Computed values

LAK ΔSCF on r2SCAN geometries predicts that the metal atom (of those within 4 Å) whose 1s level changes most at interstitial H (charge +1) in amorphous In-Ga oxide (In:Ga = 3:1) (remark: not checked against measurements; a learned potential made the glass; some sites include a lasting rearrangement of the glass) has a 1σ spread of the In 3d core-level binding-energy shift over 25 sites where that atom is In of 0.31 eV.
r2SCAN ΔSCF gives the metal atom (of those within 4 Å) whose 1s level changes most at an O vacancy (charge +2) in amorphous phase of In-Ga-Zn-O with 4:1:1 cation stoichiometry (remark: not checked against measurements; a learned potential made the glass; most sites include a lasting rearrangement of the glass) a 1σ spread of the In 3d core-level binding-energy shift over 22 sites where that atom is In of 0.35 eV.
r2SCAN ΔSCF predicts that the nearest metal to an H on metal at an O vacancy holding one H (charge -1; with two electrons trapped on metals) in In2O3 in the amorphous phase (remark: not checked against measurements; a learned potential made the glass; most sites may ionize in a larger cell; some sites aren't minima in HSE06; some sites include a lasting rearrangement of the glass; most sites are probably less stable than at charge +1) has a 1σ spread of the In 3d core-level binding-energy shift over 9 sites where that atom is In of 0.21 eV.
LAK ΔSCF on r2SCAN geometries gives the metal atom (of those within 4 Å) whose 1s level changes most at interstitial H (charge +1) in amorphous In-Zn oxide (In:Zn = 2:1) (remark: not checked against measurements; a learned potential made the glass; some sites include a lasting rearrangement of the glass) a 1σ spread of the In 3d core-level binding-energy shift over 18 sites where that atom is In of 0.23 eV.